Computed values

intermetallic Y$_{3}$CoAl$_{3}$ (Imm2, No. 44); DFT (r2SCAN); mean atomic volume: 22 Å³/atom